{"compound": "Mn2 Ni1 O4", "space_group": "Imma, #74", "system": "neutral O vacancy (next to 3 Mn and 1 Ni), simulation box of 28 atoms", "method": "HSE06", "calculated largest energy gap near the Fermi level [eV]": 1.344, "calculated E_LUMO − E_HOMO [eV]": 1.344, "total spin moment ms of the cell [Bohr magnetons]": 2, "largest local spin magnetic moment μ_spin [Bohr magnetons]": 4.446}
{"compound": "(1 1 0)-oriented Co2 Hf1 Sc1 surface", "space_group": "P4/mmm, #123", "system": "film thickness 8.8 Å", "method": "HISS", "electron work function [eV]": 4.36}
{"compound": "(11-20)-oriented La1 P1 S1 Y1 surface", "space_group": "R3m, #160", "system": "film thickness 8.1 Å", "method": "HSE06", "electron work function [eV]": 2.75}
{"compound": "(1 0 1)-oriented Ni1 P1 Zr4 surface", "space_group": "P4/mcc, #124", "system": "film thickness 4.1 Å", "method": "r2SCAN", "electron work function [eV]": 3.52}